DFT results

At the PBE level, a (11-20) thin film of Sc2Al (approx. thickness 7 Å, Ca instead of the outermost Sc) shows a N(E) within ~0.2 eV of EF of 1.073 states/eV per atom.

According to PBE, the (001) surface of Au4Ag (space group Immm) (7.4 Å film) has a N(E) within ~0.2 eV of EF of 0.291 states/eV per atom.

At the LDA level, a (0001) film of VSi2 (about 10 Å thick, with Ta for the outermost V) (remark: doubtful) shows a N(E) within ~0.2 eV of EF of 0.700 states/eV per atom.

According to PBE, B2 iron monoaluminide (110) (8.0 Å thick film) has a N(E) within ~0.2 eV of EF of 0.903 states/eV per atom, a spin polarization P close to the Fermi level of -56.24 % and a maximum site-projected spin moment of 2.161 Bohr magnetons.

According to PW91, the (100) surface of Rh2CoNi2Al5 (space group C2/m) (17.6 Å film) has a N(E) within ~0.2 eV of EF of 0.466 states/eV per atom.

According to WC, a (001) thin film of NaHg (approx. thickness 8 Å, Pb instead of the outermost Hg) has a N(E) within ~0.2 eV of EF of 0.395 states/eV per atom.

At the LDA level, the (010) surface of AuCuIn8 (space group C222) (17.9 Å film) (remark: doubtful) shows a N(E) within ~0.2 eV of EF of 0.379 states/eV per atom.

At the PBE level, the (001) surface of Ni2GeSi (space group P21/m) (5.7 Å film) shows a N(E) within ~0.2 eV of EF of 0.560 states/eV per atom.

According to PBE, the (110) surface of Ni2AuBi (space group Fm-3m) (6.7 Å film) (remark: doubtful) has a N(E) within ~0.2 eV of EF of 0.735 states/eV per atom.

At the r2SCAN level, the (010) surface of IrNiSi2 (space group Pmc21) (17.9 Å film) shows a N(E) within ~0.2 eV of EF of 0.301 states/eV per atom.

According to revPBE, a (101) slab of tetrataenite (NiFe) (8.2 Å thick film) has a N(E) within ~0.2 eV of EF of 0.887 states/eV per atom, a spin polarization P close to the Fermi level of -63.71 % and a maximum site-projected spin moment of 2.846 Bohr magnetons.

According to PBEsol, the (11-20) surface of PdNi (space group R-3m) (8.0 Å film) has a N(E) within ~0.2 eV of EF of 1.651 states/eV per atom, a spin polarization P close to the Fermi level of -80.48 % and a maximum site-projected spin moment of 0.959 Bohr magnetons.

According to PBEsol, Co3Pd4 (100) (space group C2/m, No. 12) (5.2 Å thick film) has a N(E) within ~0.2 eV of EF of 1.206 states/eV per atom, a spin polarization P close to the Fermi level of -79.14 % and a maximum site-projected spin moment of 1.994 Bohr magnetons.

At the LDA level, Cu2HfP2 (0001) (space group P-3m1, No. 164) (18.2 Å thick film) shows a N(E) within ~0.2 eV of EF of 0.153 states/eV per atom.

According to revPBE, WP (space group P-6m2) has a N(E) within ~0.2 eV of EF of 0.373 states/eV per atom and an average Fermi velocity of 6.961 10⁵ m/s.

According to PBEsol, LaNi2Ge2 (100) (space group I4/mmm, No. 139) (8.3 Å thick film) (remark: doubtful) has a N(E) within ~0.2 eV of EF of 0.679 states/eV per atom.